{"formula": "the aqueous cleavage of the Ge-Si bond of Ge(SiH3)2F-SiH3 (a cluster model of SiGe) by OH⁻", "case": "3 further explicit waters, etchant at 1 mol/L, associative path", "xc": "LC-ωPBE-D3(BJ)/SMD//B3LYP-D4", "remark": "this method missed its lab check", "Gibbs free energy of the reactant complex relative to the separated reactants at 25 °C [kJ mol⁻¹]": 19.6, "Gibbs energy change at 25 °C on going from the separated reactants to transition state 1 (Ge-O formation accompanied by 2 H transfers) [kJ mol⁻¹]": 32.3, "relative Gibbs energy of intermediate 1 (adduct, 25 °C, separated reactants = 0) [kJ mol⁻¹]": -14.9, "ΔG of TS2 vs. separated reactants (Ge–Si cleavage, 25 °C) [kJ mol⁻¹]": 126.5, "Gibbs energy of the 2nd intermediate with respect to the infinitely separated reactants at 25 °C (bond ruptured, new group attached to the centre) [kJ mol⁻¹]": 95.6, "relative Gibbs energy of the third transition state (hydrogen transfer, 25 °C, separated reactants = 0) [kJ mol⁻¹]": 100.6}
{"formula": "amorphous SiO₂ with 4.1 OH/nm²", "case": "reaction O-[C3H9Si]* + Ru(EtCp)(dmpd) → O-Ru(EtCp)* + [C3H9Si]dmpd (Ru(EtCp)(dmpd) = (2,4-dimethylpentadienyl)(ethylcyclopentadienyl)ruthenium) at a full inhibitor layer of (dimethylamino)trimethylsilane (bound by SiMe3(NMe2) + H* → SiC3H9* + C2H7N; 2.8 per nm²), less one molecule per cell,, 1.45 nm² cell, gas at 10 Pa", "xc": "transition-state theory on r²SCAN+rVV10", "remark": "not checked against measurements; a higher saddle may lie on the way; from a constrained structure, not a true saddle; one patch of a glass that a learned potential made; the separated products may be too high; the slab has a lower form; with estimated vibrations", "common logarithm of the net per-site reaction rate in s⁻¹ at 150 °C, competition from other reactions ignored": -32.4, "common logarithm of the net per-site reaction rate in s⁻¹ at 250 °C, competition from other reactions ignored": -25.7, "common logarithm of the net per-site reaction rate in s⁻¹ at 350 °C, competition from other reactions ignored": -21.2}
{"formula": "gas-phase reaction Zr(NEt2)(OMe)3 → Zr(OMe)3 + NEt2", "xc": "a collision-limit estimate on CCSD(T)//PBE0-D3(BJ)", "remark": "not checked against measurements", "upper limit of log10 k∞ (k∞ in s⁻¹) at 200 °C": -19.5, "upper limit of log10 k∞ (k∞ in s⁻¹) at 300 °C": -12.5, "upper limit of log10 k∞ (k∞ in s⁻¹) at 400 °C": -7.6}
{"formula": "surface reaction NH_ads + O_ads → OH_ads + N_ads on Ru(0001)", "xc": "r²SCAN+rVV10//rev-vdW-DF2", "remark": "not checked against measurements", "reaction energy relative to isolated adsorbed species, without coadsorbate interactions [eV]": 0.56}
{"formula": "HfF₄ on W(110) with one threefold-hollow O per two surface W atoms in a (2×1) arrangement", "case": "coverage 0.88 per nm², intact", "xc": "rev-vdW-DF2", "shortest Hf_ads–O_surf bond distance [Å]": 2.28}
{"formula": "YPtSn", "sg": "Pnma", "case": "r2SCAN structure, axes b < a < c", "xc": "LAK + Boltzmann transport with a constant mean free path", "remark": "the same calculation in r2SCAN missed its lab check; so anisotropic that a polycrystal's value can lie far from the mean", "apparent carrier density 1/(e·abs(⟨R_H⟩)) at 295 K [×10²² cm⁻³]": 2.66, "Hall mobility at 295 K divided by the mean free path in nm [cm²/(V s)]": 1.24}
{"formula": "gaseous RhF5⁻", "case": "doublet, anion of: rhodium pentafluoride", "xc": "B2GP-PLYP-D3(BJ)//ωB97X-D3(BJ)", "quartet-state electronic energy with respect to the doublet state [eV]": 0.49}
{"formula": "cleavage of the In–Sb bond by HBr in water for the In(OH)₂(H₂O)-SbH₂ cluster model of InSb", "case": "3 further explicit waters, etchant at 1 mol/L, its parts already together, direct path with no adduct", "xc": "PBE0-D3(BJ)/SMD//B3LYP-D4", "remark": "this method missed its lab check; a lower path may exist; the metal has fewer neighbors than in many solids, so may react far more easily than its film; the metal may hold too few waters; ωB97M-V's barriers on metals are below measured ones", "Gibbs free energy barrier at 25 °C (largest rise from the reactants or any preceding minimum, including off-path minima) [kJ mol⁻¹]": 144.5, "log₁₀(k_TST/s⁻¹) per bond (25 °C, [preassociated etchant] = 1 M)": -12.5}
{"formula": "an isolated pair of neutral Ge and Pt atoms", "case": "lowest electronic state found, positive if the Pt end is positive", "xc": "scalar-relativistic r²SCAN", "dipole moment at R = 1.4 Å [D]": -0.91, "dipole moment at R = 1.5 Å [D]": -0.69, "dipole moment at R = 1.6 Å [D]": -0.59, "dipole moment at R = 1.8 Å [D]": -0.65, "dipole moment at R = 2 Å [D]": -0.98}
{"formula": "vacancy-compensated B-doped Pca2₁ HfO₂, B on 6.25% of cation sites and vacancies on 1.56% of O sites", "case": "stress-free, one quasi-random Hf30B2O63 cell, single domain, axis 1 the long one and 3 along the polarization as counted from fluorite", "xc": "DFT (LDA)", "remark": "not checked against measurements", "second-order elastic constant C44 [GPa]": 82, "second-order elastic constant C55 [GPa]": 82, "second-order elastic constant C66 [GPa]": 117}
{"formula": "Mo₂IrB₂", "sg": "Pnnm", "case": "r2SCAN structure, axes c < a < b", "xc": "r²SCAN + Boltzmann transport with a constant mean free path", "remark": "this method missed its lab check; the mean Hall coefficient's sign depends on the scattering that is assumed; the bands' parts of the mean Hall coefficient nearly cancel, so unequal scattering could change even its sign", "ordinary Hall coefficient R_0 at 295 K in a weak field parallel to a (negative for electron-like carriers) [×10⁻¹⁰ m³/C]": -2.63, "295 K ordinary Hall coeff. (low field, B along b, − for electrons, + for holes) [×10⁻¹⁰ m³/C]": -0.958, "low-field ordinary Hall coeff. (295 K, B ∥ c, n-type negative) [×10⁻¹⁰ m³/C]": 3.71, "direction-averaged ordinary low-field Hall coefficient R_H at 295 K (negative for electrons) [×10⁻¹⁰ m³/C]": 0.041}
{"formula": "HCOO* → HCO* + O* on Ir(111)", "xc": "harmonic transition-state theory on RPBE//rev-vdW-DF2", "decadic logarithm of the forward rate coefficient in s⁻¹ at 200 °C": -4.1, "decadic logarithm of the forward rate coefficient in s⁻¹ at 300 °C": -1.1, "decadic logarithm of the forward rate coefficient in s⁻¹ at 400 °C": 0.9, "log10 of the site-normalized backward rate constant in s⁻¹ at unit coverages, 300 °C": 3.8}
{"formula": "an isolated pair of neutral Zr and Os atoms", "case": "lowest electronic state found, relative to the separate atoms", "xc": "scalar-relativistic r²SCAN", "remark": "not checked against measurements", "E_int at R = 0.35 Å [eV]": 10224.6, "E_int at R = 0.4 Å [eV]": 7023.9, "E_int at R = 0.45 Å [eV]": 4924.2, "E_int at R = 0.5 Å [eV]": 3475.5, "E_int at R = 0.6 Å [eV]": 1845.5, "E_int at R = 0.7 Å [eV]": 1058.0}
{"formula": "gas-phase formation of TiHF₃ and SiHCl₂F from TiF₄ and SiH₂Cl₂ via ligand exchange", "xc": "PW6B95-D3(BJ)//ωB97X-D3(BJ)", "remark": "not checked against measurements", "reaction enthalpy ΔH_r (298 K) [kJ mol⁻¹]": 52.5}
{"formula": "substitutional As on the Si site at the Si-terminated CoSi₂(111)/Ru(0001) coincidence interface", "case": "substituting for Si 2.5 Å from the interface plane, one solute atom per 0.86 nm², matched at 7:13 surface cells, rotated by 5.2°, Ru strained by 2% and 2%", "xc": "DFT (r2SCAN)", "remark": "not checked against measurements; an idealized interface, with no sites tried inside the Ru", "segregation energy from substitutional solution in the CoSi₂ bulk (negative when the solute is bound) [eV]": 0.19}
{"formula": "amorphous In-Ga-Zn oxide (In:Ga:Zn = 10:1:1)", "case": "O atom (neighbours Ga at 1.86 Å (which has 4 O), In at 2.08 Å (3 O), In at 2.10 Å (4 O); 3.23 Å from the defect) at an O vacancy holding one H (charge 0; as H on metal; the missing O was bonded to 3 In; nearest metals In at 2.1 Å, In at 2.1 Å, In at 3.1 Å, In at 3.7 Å and Ga at 3.7 Å)", "xc": "HSE06 on r²SCAN geometries", "remark": "not checked against measurements; a learned potential made the glass; it may ionize in a larger cell; this form is never the stable one in HSE06", "¹⁷O a_iso [MHz]": -84.1, "smallest-magnitude principal value of the ¹⁷O hyperfine tensor [MHz]": -76.7, "principal ¹⁷O HFCC (middle in magnitude) [MHz]": -77.1, "¹⁷O hyperfine principal value (largest in magnitude) [MHz]": -98.7}